{"compound": "Si(111) whose top-layer Si atoms each carry one H", "system": "etch step (*Si)GeH2Cl → *SiCl + GeH2(g) (GeH2 leaving), simulation cell with a 1.15 nm² cross-section parallel to the surface", "method": "ωB97M-V//r2SCAN+rVV10 with a CCSD(T) cluster correction", "remark": "r2SCAN+rVV10 missed its lab check on barriers; the products lie above the transition state; the saddle covers only part of the step", "activation energy [eV]": 1.87, "effective barrier including desorption, defined as the largest rise from any state to a later state [eV]": 1.87}
{"compound": "amorphous SiO2 with 4.1 OH per nm²", "system": "reaction O-H* + HfI4 → O-HfI3* + HI at a full inhibitor layer of acetic acid (bound by AcOH + OH* → C2H3O2* + H2O; 3.4 per nm²), less one molecule per cell,, 1.45 nm² cell", "method": "r2SCAN+rVV10", "remark": "not checked against measurements; one patch of a glass that a learned potential made; the slab has a lower form", "reaction energy from the separated reactants to the adsorbed products [eV]": -1.10}
{"compound": "amorphous InGaZnO4 (a-InGaZnO4)", "system": "In atom (bonded to 6 O; 3.66 Å from the defect) at an O vacancy holding one H (charge -1; as H on metal; the missing O was bonded to 2 Ga and 1 Zn; nearest metals Ga at 1.9 Å, Zn at 2.1 Å, Ga at 2.7 Å, Ga at 3.1 Å and Zn at 3.4 Å)", "method": "r²SCAN", "remark": "not checked against measurements; a learned potential made the glass; it may ionize in a larger cell; metals trap two of the electrons, and in HSE06 such forms are almost never as stable as charge +1; without the cell's charged background, about 0.2 eV higher per unit of positive charge; with the core hole its sign may differ", "initial-state ΔBE(In 1s) vs. the In mean in the defect-free film [eV]": -0.34, "initial-state chemical shift of the In 1s XPS binding energy from the same atom's defect-free value [eV]": -0.16}
{"compound": "silicon carbide", "space_group": "P63mc, No. 186", "system": "(0001) lamella of four cubic-stacked layers, upper and lower faces combined", "method": "PBEsol on r2SCAN geometries", "potential energy offset for electrons across the fault, cation-face side minus anion-face side [eV]": -0.499}
{"compound": "TaCl4⁻ + Br dissociation channel of electron attachment to an isolated TaCl4Br molecule", "method": "B2GP-PLYP-D3(BJ)//ωB97X-D3(BJ)", "remark": "not checked against measurements; a ground state's spin is unsure", "thermochemical reaction threshold ΔE(0 K) [eV]": 1.36}
{"compound": "aqueous [SnCl3(OH)2(H2O)]⁻", "system": "octahedral, singlet", "method": "ωB97M-V/SMD//B3LYP-D4 with no outer waters", "E(HOMO) [eV]": -10.240, "lowest unoccupied molecular orbital (LUMO) energy (state may be diffuse) [eV]": -0.028, "gas-to-solution transfer energy (continuum solvent model) [kJ/mol]": -263.6, "electric dipole moment with respect to the center of mass [D]": 7.49}
{"compound": "reaction MoH2Cp2* → MoHCp2* + H* on Mo(110) precovered with 11.4 NH per nm²", "system": "1.75 nm² of surface per periodic cell", "method": "harmonic transition-state theory on RPBE//rev-vdW-DF2", "remark": "it may split as it lands; may be too fast, as any rise to the separated fragments isn't counted; the reactant is unbound in this method, so this means little", "log10(k_f/s⁻¹) at 200 °C": -16.1, "log10(k_f/s⁻¹) at 300 °C": -11.0, "log10(k_f/s⁻¹) at 400 °C": -7.5}
{"compound": "rhodium", "space_group": "Fm-3m, No. 225", "system": "freestanding 1.76-nm-thick (111)-oriented thin film, slab of 8 atomic layers, ordered H adlayer (8 atoms/nm²) on the top surface, 300 K, transport along [1-21]", "method": "r²SCAN", "remark": "not checked against measurements; magnetic here, unlike the bulk, perhaps spuriously; functionals differ widely on its moments; for the clean film: the relaxation wasn't fully converged; for the clean film: its moments are unsure", "ballistic conductance normalised by that of the bare film for the same transport direction": 0.959}
{"compound": "OH-covered m-ZrO2(-111) with 4.5 nm⁻² bridge-bonded OH", "system": "etch step *Zr + *OH + HCl(g) → *Zr-Cl + H2O(g) (HCl turning OH into H2O), simulation cell with a 1.33 nm² cross-section parallel to the surface", "method": "HSE06-D3(BJ)//r2SCAN+rVV10", "remark": "not checked against measurements; no saddle was found", "effective barrier including desorption, defined as the largest rise from any state to a later state [eV]": 1.21}
{"compound": "a-Al2O3 (7.2 F/nm²)", "system": "surface Al atom (bonded to F and 3 O; 1.6 Å below the adsorbate-free surface's top heavy atom) beside intact adsorbed AlCl3, adsorbed at an areal density of 0.90/nm²", "method": "r2SCAN+rVV10", "remark": "one small patch, and a learned potential made the glass; the surface is metastable, as it has a lower form; a bond of the surface opens", "Al-F bond distance [Å]": 1.65, "shortest Al–O bond length [Å]": 1.76, "longest Al–O bond length [Å]": 1.86}
{"compound": "gaseous GaEt2", "system": "name: diethylgallium", "method": "ωB97M-V//ωB97X-D3(BJ)", "remark": "not checked against measurements", "vertical IP [eV]": 6.78, "adiabatic ionisation energy [eV]": 5.76, "vertical electron affinity EA_v [eV]": 0.65, "adiabatic electron affinity EA_ad [eV]": 1.06, "anion vertical detachment energy [eV]": 1.31}
{"compound": "polar orthorhombic (Pca21) Hf0.5Zr0.5O2 with Lu on 12.5% of the cation sites and Ta on 12.5% of the cation sites", "system": "zero external stress, random alloy modelled by one Hf12Zr12Lu4Ta4O64 SQS", "method": "HSE", "direction-averaged clamped-strain static permittivity": 23.5, "long-axis (a) static dielectric constant, strain-clamped": 20.4, "static dielectric constant along b at fixed strain": 25.8, "clamped static relative permittivity along the polar axis c": 24.4}